DFT results

Compound & Symmetry & System & Theory & Remark & Result \\
\hline
Sn₂CuAg₅ & #11 & +1.2% [001] uniaxial strain & PET-OMat-S (machine-learned potential) & - & energy relative to the unstrained cell 0.097 meV/atom; uniaxial stress, positive in tension 0.293 GPa \\
ScTaO4 & Cmc21 & +1.5% uniaxial strain along [010] & SevenNet-0 (machine-learned potential) & - & energy relative to the unstrained cell 0.891 meV/atom; uniaxial stress, positive in tension 1.427 GPa \\
SnSi₁₁ & #8 & +3% equibiaxial strain in (001), other strain components zero & GFN1-xTB (tight binding) & - & energy relative to the unstrained cell 20.81 meV/atom; mean in-plane stress, positive in tension 4.430 GPa \\
cubic CdSe & #216 & (111)-plane biaxial strain: +1.5% & GGA-PBEsol & - & energy relative to the unstrained cell 2.963 meV/atom; mean in-plane stress, positive in tension 1.258 GPa \\
MoWO₆ & #225 & +1% [111] uniaxial strain & PET-OMat-S (machine-learned potential) & - & energy relative to the unstrained cell 0.828 meV/atom; uniaxial stress, positive in tension 1.868 GPa \\
SnGe₇Si₄ & #156 & (0001)-plane biaxial strain: +1% & GFN1-xTB (tight binding) & - & energy relative to the unstrained cell 1.953 meV/atom; mean in-plane stress, positive in tension 1.326 GPa \\
ZrHfN₂ & #129 & +2.4% shear, axes [100] and [001] & MACE-MPA-0 (machine-learned potential) & - & energy relative to the unstrained cell 2.224 meV/atom; shear stress 2.491 GPa \\
TiSi & #65 & (001)-plane biaxial strain: +3% & PET-OMAD-S (machine-learned potential) & - & energy relative to the unstrained cell 16.13 meV/atom; mean in-plane stress, positive in tension 5.649 GPa \\
MgZnO2 & Pmn21 & +1.5% uniaxial strain along [001] & rigid-ion Morse (force field) & - & energy relative to the unstrained cell 0.618 meV/atom; uniaxial stress, positive in tension 1.145 GPa \\
GaYN₂ & #156 & +2.4% equibiaxial strain in (0001), other strain components zero & HSE06 & doubtful: it includes the strain energy of another functional's geometry & energy relative to the unstrained cell 10.17 meV/atom \\
monoclinic HfO2 & P21/c & +1.5% biaxial strain in the (001) plane & GGA-PBEsol & - & energy relative to the unstrained cell 6.543 meV/atom; mean in-plane stress, positive in tension 6.349 GPa \\
cassiterite (SnO₂) & - & +2.25% shear, axes [100] and [001] & PBE+D3(BJ) & - & energy relative to the unstrained cell 1.541 meV/atom; shear stress 1.707 GPa \\
TiHf₂S₃Se₃ & - & 2D form, under an in-plane biaxial strain of +1% & GGA-PBE & - & energy relative to the unstrained cell 1.909 meV/atom; mean in-plane stress, positive in tension 0.853 N/m \\
CuPt-ordered GaInAs₂ & #160 & (0001)-plane biaxial strain: -1% & GGA-PBEsol & - & energy relative to the unstrained cell 2.369 meV/atom; mean in-plane stress, positive in tension -1.368 GPa \\
Ta₃Zr₂HfN₆ & #25 & (010)-plane biaxial strain: -1% & PET-MAD-S 1.6 (machine-learned potential) & - & energy relative to the unstrained cell 3.614 meV/atom; mean in-plane stress, positive in tension -5.327 GPa \\
half-Heusler YNiBi & F-43m & +3% biaxial strain in the (001) plane & r2SCAN+rVV10 & - & energy relative to the unstrained cell 24.18 meV/atom; mean in-plane stress, positive in tension 5.501 GPa \\
SrLa2Cu2O6 & I4/mmm & -3% uniaxial strain along [100], other dimensions held & SevenNet-l3i5 (machine-learned potential) & - & energy relative to the unstrained cell 9.494 meV/atom; uniaxial stress, positive in tension -7.822 GPa \\
WS₂ & #194 & +1.6% equibiaxial strain in (0001), other strain components zero & GFN1-xTB (tight binding) & - & energy relative to the unstrained cell 6.430 meV/atom; mean in-plane stress, positive in tension 3.659 GPa \\
Ti₂HfSr₃O₉ & #164 & (0001)-plane biaxial strain: -1.5% & GGA-PBEsol & - & energy relative to the unstrained cell 6.420 meV/atom; mean in-plane stress, positive in tension -5.350 GPa \\
InScN₂ & #12 & -1.2% [001] uniaxial strain & PET-MAD-S 1.6 (machine-learned potential) & - & energy relative to the unstrained cell 1.611 meV/atom; uniaxial stress, positive in tension -3.616 GPa \\
CdPSe₃ & - & 2D form, under an in-plane biaxial strain of +4% & GGA-PBEsol & - & energy relative to the unstrained cell 22.23 meV/atom; mean in-plane stress, positive in tension 2.363 N/m \\
SnPbI₆ & - & 2D form, under an in-plane biaxial strain of +2.4% & SevenNet-0 (machine-learned potential) & - & energy relative to the unstrained cell 2.759 meV/atom; mean in-plane stress, positive in tension 0.246 N/m \\
SnGe & I-4m2 & +2.4% uniaxial strain along [110] & PET-OMAD-S (machine-learned potential) & - & energy relative to the unstrained cell 2.811 meV/atom; uniaxial stress, positive in tension 1.666 GPa \\
Rb₄NCl & #12 & (001)-plane biaxial strain: -2.4% & LDA & doubtful: it relaxed to a cell whose proportions differ from the given one's by over 8% & energy relative to the unstrained cell 1.655 meV/atom; mean in-plane stress, positive in tension -0.297 GPa \\
mullite-type Al₄Bi₂O₉ & - & +6.75% shear, axes [001] and [010] & PET-OMat-S+D3(BJ) (machine-learned potential) & - & energy relative to the unstrained cell 14.01 meV/atom; shear stress 5.477 GPa \\
ZnI₂O₆ & #4 & +1.5% equibiaxial strain in (001), other strain components zero & PET-MAD-S 1.6 (machine-learned potential) & - & energy relative to the unstrained cell 1.841 meV/atom; mean in-plane stress, positive in tension 1.280 GPa \\
klockmannite CuSe & - & (0001)-plane biaxial strain: +3% & PET-MAD-S 1.6 (machine-learned potential) & - & energy relative to the unstrained cell 19.12 meV/atom; mean in-plane stress, positive in tension 4.811 GPa \\
stishovite (SiO2) & P42/mnm & +2.25% shear strain between [001] and [110] & non-SCC DFTB (tight binding) & - & energy relative to the unstrained cell 3.329 meV/atom; shear stress 6.340 GPa \\
GaPtMn & #194 & (0001)-plane biaxial strain: -1.6% & SevenNet-0 (machine-learned potential) & - & energy relative to the unstrained cell 5.986 meV/atom; mean in-plane stress, positive in tension -4.144 GPa \\
InAlN2 & P3m1 & +1.5% uniaxial strain along [0001] & GGA-PBE & - & energy relative to the unstrained cell 2.192 meV/atom; uniaxial stress, positive in tension 3.813 GPa \\
MoTiSr₂O₆ & #87 & (110)-plane biaxial strain: -1% & MACE-MPA-0 (machine-learned potential) & - & energy relative to the unstrained cell 1.746 meV/atom; mean in-plane stress, positive in tension -2.370 GPa \\
Bi₂ZnBa₂ & #72 & +3% equibiaxial strain in (010), other strain components zero & MACE-MPA-0 (machine-learned potential) & - & energy relative to the unstrained cell 13.19 meV/atom; mean in-plane stress, positive in tension 1.658 GPa \\